{"formula": "intermetallic SrAgIn(101̄0) surface", "sg": "P6̄2m", "case": "13.5-Å-thick slab", "xc": "PBEsol", "mean density of states in a window of roughly ±0.2 eV centred on EF [states/eV per atom]": 0.613}
{"formula": "RhIn2", "sg": "I4/mcm", "case": "(101) surface, 10.7 Å film", "xc": "v2-sregTM", "remark": "doubtful", "mean density of states in a window of roughly ±0.2 eV centred on EF [states/eV per atom]": 0.421}
{"formula": "intermetallic HfZr₂Zn₃(110) surface", "sg": "P4/mmm", "case": "9.3-Å-thick slab", "xc": "SOGGA", "mean density of states in a window of roughly ±0.2 eV centred on EF [states/eV per atom]": 0.919}
{"formula": "intermetallic Hf₅VRu₄(101) surface", "sg": "P4/mmm", "case": "12.6-Å-thick slab", "xc": "PBEsol", "remark": "not the ground state; doubtful", "mean density of states in a window of roughly ±0.2 eV centred on EF [states/eV per atom]": 0.638}
{"formula": "Cs₃Se₂Te₂(110) surface", "sg": "P1̄", "case": "4.4-Å-thick slab", "xc": "r²SCAN", "mean density of states in a window of roughly ±0.2 eV centred on EF [states/eV per atom]": 1.572}
{"formula": "intermetallic La₃RhAu", "sg": "Cmcm", "xc": "BEEF-vdW", "mean density of states in a window of roughly ±0.2 eV centred on EF [states/eV per atom]": 0.992}
{"formula": "Sc₂N (scandium nitride)", "sg": "I4₁/amd", "case": "(001)-oriented surface, 7.1-Å-thick slab", "xc": "r²SCAN", "mean density of states in a window of roughly ±0.2 eV centred on EF [states/eV per atom]": 1.188}
{"formula": "intermetallic Pt₂CuIn₄(112̄0) surface", "sg": "R3̄m", "case": "10.7-Å-thick slab", "xc": "PBEsol", "mean density of states in a window of roughly ±0.2 eV centred on EF [states/eV per atom]": 0.463}
{"formula": "intermetallic Ir₄Rh₅", "sg": "I4/mmm", "xc": "MS1", "mean density of states in a window of roughly ±0.2 eV centred on EF [states/eV per atom]": 0.961}
{"formula": "intermetallic RhPdZnGa(110) surface", "sg": "P4mm", "case": "12.9-Å-thick slab", "xc": "r2SCAN+rVV10", "mean density of states in a window of roughly ±0.2 eV centred on EF [states/eV per atom]": 0.279}
{"formula": "Ir3RhAl4", "sg": "I4/mmm", "case": "(100) surface, 6.3 Å film", "xc": "r²SCAN", "mean density of states in a window of roughly ±0.2 eV centred on EF [states/eV per atom]": 0.488}
{"formula": "intermetallic Pd₂AuBi", "sg": "Fm3̄m", "xc": "HSE06", "mean density of states in a window of roughly ±0.2 eV centred on EF [states/eV per atom]": 0.273, "mean Fermi speed [10⁵ m/s]": 10.58}